[r2SCAN] C15 TaV2 (Fd-3m), Sc substituting for Ta, 1 in 8: substitution energy = 1.72 eV
[N12] KCdSbCl6 (P312, no. 149), (11-20) face, 6.8 Å thick film: ionization potential = 7.11 eV
[HSE06] TiRu2Ni3Al4, (110) film, about 8 Å thick: work function = 4.64 eV
[rVV10] tantalum disulfide (R-3m, no. 166): density of states within about 0.4 eV of the Fermi level = 0.493 states/eV per atom
[r2SCAN] TaNb2WC3 (R3m), neutral Ta vacancy, 28-atom cell: density of states within about 0.4 eV of the Fermi level = 0.409 states/eV per atom
[HSE06+D3] zirconium tin selenide ZrSn3Se8 (P2/m, no. 10), ultrathin sheet, 2 layers thick: electron affinity = 5.65 eV
[rVV10] VNi12Ga3 intermetallic (P4/mmm, no. 123) (remark: doubtful: it includes the strain energy of another functional's geometry): formation energy = -0.26 eV per atom
[optB86b-vdW] LaPd4In2 intermetallic (I4/mmm, no. 139), (101) face, 13.1 Å thick film (remark: doubtful: it includes the strain energy of another functional's geometry): surface energy = 1.24 J/m²
[HSE06] NiAs-type aluminum phosphide, H_i⁰, cell size N_atoms = 48: density of states within about 0.4 eV of the Fermi level = 0.066 states/eV per atom
[r2SCAN] Zr4PN2 (Cmcm, no. 63), He_i⁰, relative to the pure elements, supercell of 28 atoms: formation energy = 2.86 eV
[HSEsol] Pt5Cu intermetallic (C2/m, no. 12), (110) face, 8.0 Å thick film: calculated band gap = 0.00 eV
[r²SCAN+D4] cadmium zinc selenide CdZn2Se3 (Cc, no. 9), (010) face, 6.1 Å thick film: surface energy = 0.52 J/m²
[HSE06] LiAgAl2S4 (I-42m): calculated widest gap near the Fermi level = 3.468 eV, calculated gap between filled and empty levels = 3.468 eV
[PBEsol] Rb3Ag3SbSe8 (P1, no. 1), pair arrangement: intermediate (remark: doubtful: the reference from which the result counts may be unsound): interaction energy of the pair (negative for attraction) = -0.064 eV
[HSE06] SbAs2Se6 (C2/c, no. 15), (010) face, 10.4 Å thick film: work function = 5.60 eV
[LDA] scandium copper selenide ScCuSe2 (P-3m1, no. 164): volume = 18.3 Å³ per atom